Formula & Space group & Method & ΔE$_{f}$ [eV atom⁻¹] \\
\hline
La$_{2}$PoTe & R$\bar{3}$m, No. 166 & r2SCAN+rVV10 & -1.67 \\
La$_{6}$Ba$_{2}$O$_{11}$ & R$\bar{3}$m, No. 166 & r2SCAN+rVV10 & -3.54 \\
SrFeS$_{2}$O$_{8}$ & C2/m, No. 12 & r2SCAN+U & -2.06 \\
Zn$_{4}$Au$_{3}$La$_{4}$Si$_{3}$ & Amm2, No. 38 & r²SCAN & -0.71 \\